Compound & System & Method & Remark & Result \\
\hline
amorphous SiO₂ surface with Si-CH₃ species at an areal density of 4.1 nm⁻² & C atom (in a molecule with no bond to the surface; bonded to 3 H and C; 1.5 Å above the adsorbate-free surface's top heavy atom) of intact adsorbed (3-aminopropyl)triethoxysilane, coverage 0.69 per nm² & r2SCAN ΔSCF on r2SCAN+rVV10 geometries & not checked against measurements; one small patch, and a learned potential made the glass & core-level C 1s binding-energy shift (relative to C bonded to 3 H and C in gaseous APTES) -0.71 eV; initial-state part of the C 1s shift (relative to C bonded to 3 H and C in gaseous APTES) -0.08 eV \\
Ru(0001)-(2×2) with 0.25 ML of O in hcp sites & C atom (bonded to 3 H and C; C-C 1.52 Å) of intact adsorbed ZnEt2, coverage 0.57 per nm² & RPBE ΔSCF on r2SCAN+rVV10 geometries & not checked against measurements; at best metastable, as a reacted form is lower & C 1s CLS (reference: C bonded to 3 H and C in gas-phase Et2Zn, work function φ of the adsorbate-free surface added) -1.40 eV \\
pristine monoclinic HfO₂(1̄11) & C atom (in C9H17N2Zr; bonded to 3 H and N; 1.6 Å above the adsorbate-free surface's top heavy atom) of the adsorbed product of the step ZrCp(NMe2)3 → Zr(C5H5)(NMe2)2* + NMe2*, coverage 0.76 per nm² & HSE06 ΔSCF on r2SCAN+rVV10 geometries & not checked against measurements; the product may have lower forms & ΔBE(C 1s) relative to C bound to 3 H and N in CpZr(NMe2)3 vapor 0.32 eV \\